Calculated properties

We ran rev-vdW-DF2 with HSE06 band edges on a vanadium dopant on a Ga site in luzonite Ga₀.₇₅Al₀.₂₅As (ordered compound, μ_i set to the pure elements) (remark: not checked against measurements) and found that its midgap formation energy is 1.32 eV and its ground-state defect charge for E_F − E_V = E_g/2 is 0.00 e. We ran HSE06 on Pb on Al's site in Al2SbAs (P-4m2) (an ordered alloy, with the pure elements as reservoirs) (remark: not checked against measurements) and found that its midgap formation energy is 1.57 eV, its ground-state defect charge for E_F − E_V = E_g/2 is 1 e, its energy of formation for net charge +1 with the electron chemical potential at the VBM is 0.90 eV and its energy of formation for net charge 0 with the electron chemical potential at the VBM is 1.95 eV.